Calculations on Sb randomly substituted for W in wolfram (W) (Im-3m, no. 229) (3.0 per 100 lattice sites, atoms at rest, averaged over directions) with PBEsol + Kubo-Greenwood (remark: spin-orbit coupling, which is left out, would probably raise it) yield a residual resistivity of 26.3 μΩ cm and a residual resistivity per defect concentration of 8.8 μΩ cm per % of sites.

With PBEsol + Kubo-Greenwood, we obtain for In randomly substituted for Si in cobalt disilicide (CoSi2) (Fm-3m, no. 225) (2.9 per 100 lattice sites, or 4% of the Si sites, atoms at rest, averaged over directions) a residual resistivity of 10.5 μΩ cm and a residual resistivity per defect concentration of 3.6 μΩ cm per % of sites.

Calculations on Mg randomly substituted for Al in aluminium (Al) (Fm-3m, no. 225) (12.0 per 100 lattice sites, atoms at rest, averaged over directions) with LDA + Kubo-Greenwood on PBEsol geometries yield a residual resistivity of 4.4 μΩ cm and a residual resistivity per defect concentration of 0.37 μΩ cm per % of sites.

With LDA + Kubo-Greenwood on PBEsol geometries, we obtain for W randomly substituted for Ni in nickel monosilicide (NiSi) (Pnma, no. 62) (6.2 per 100 lattice sites, or 12% of the Ni sites, atoms at rest, averaged over directions) (remark: a cell changed shape, which a film might not allow) a residual resistivity of 147 μΩ cm and a residual resistivity per defect concentration of 24 μΩ cm per % of sites.

With PBEsol + Kubo-Greenwood, we obtain for a random distribution of interstitial fluorine in copper dialuminide (CuAl2) (I4/mcm, no. 140) (11.9 per 100 lattice sites, atoms at rest, averaged over directions) (remark: not checked against measurements; a cell changed shape, which a film might not allow) a residual resistivity of 41.8 μΩ cm and a residual resistivity per defect concentration of 3.5 μΩ cm per % of sites.

With r2SCAN + Kubo-Greenwood on PBEsol geometries, we obtain for Zr randomly substituted for Al in Zr4Al3 (P6/mmm, no. 191) (6.2 per 100 lattice sites, or 14% of the Al sites, atoms at rest, averaged over directions) a residual resistivity of 118 μΩ cm and a residual resistivity per defect concentration of 19 μΩ cm per % of sites.

With PBEsol + Kubo-Greenwood, we obtain for Nb randomly substituted for Mo in molybdenum (Mo) (Im-3m, no. 229) (25.0 per 100 lattice sites, atoms at rest, averaged over directions) a residual resistivity of 4.7 μΩ cm and a residual resistivity per defect concentration of 0.19 μΩ cm per % of sites.

Calculations on S randomly substituted for Ru in elemental ruthenium (Ru) (P6_3/mmc, no. 194) (6.2 per 100 lattice sites, atoms at rest, averaged over directions) with LDA + Kubo-Greenwood on PBEsol geometries yield a residual resistivity of 48.5 μΩ cm and a residual resistivity per defect concentration of 7.8 μΩ cm per % of sites.

With LDA + Kubo-Greenwood on PBEsol geometries, we obtain for Ge randomly substituted for Ir in iridium (Ir) (Fm-3m, no. 225) (12.0 per 100 lattice sites, atoms at rest, averaged over directions) a residual resistivity of 55.1 μΩ cm and a residual resistivity per defect concentration of 4.6 μΩ cm per % of sites.

Calculations on Mg randomly substituted for Cu in copper (Cu) (Fm-3m, no. 225) (25.0 per 100 lattice sites, atoms at rest, averaged over directions) with PBEsol + Kubo-Greenwood (remark: the lattice partly rebuilt itself on relaxing; a cell changed shape, which a film might not allow) yield a residual resistivity of 10.9 μΩ cm and a residual resistivity per defect concentration of 0.44 μΩ cm per % of sites.

With PBEsol + Kubo-Greenwood, we obtain for randomly placed Mg atoms on Al sites in Al3Sc (Pm-3m) (5.8 per 100 lattice sites, or 8% of the Al sites, atoms at rest, averaged over directions) a residual resistivity of 10.6 μΩ cm and a residual resistivity per defect concentration of 1.8 μΩ cm per % of sites.

With PBEsol + Kubo-Greenwood, we obtain for randomly placed W atoms on Ni sites in NiSi2 (Fm-3m) (12.1 per 100 lattice sites, or 36% of the Ni sites, atoms at rest, averaged over directions) (remark: many defects may have changed form on relaxing; a cell changed shape, which a film might not allow; not fully relaxed) a residual resistivity of 215 μΩ cm and a residual resistivity per defect concentration of 18 μΩ cm per % of sites.

Calculations on randomly placed Nb atoms on Rh sites in Rh (Fm-3m) (12.0 per 100 lattice sites, atoms at rest, averaged over directions) with PBEsol + Kubo-Greenwood yield a residual resistivity of 32.3 μΩ cm and a residual resistivity per defect concentration of 2.7 μΩ cm per % of sites.

Calculations on randomly placed Ta atoms on Ti sites in TiN (Fm-3m) (12.0 per 100 lattice sites, or 24% of the Ti sites, atoms at rest, averaged over directions) with LDA + Kubo-Greenwood on PBEsol geometries (remark: spin-orbit coupling, which is left out, could raise it) yield a residual resistivity of 3.6 μΩ cm and a residual resistivity per defect concentration of 0.30 μΩ cm per % of sites.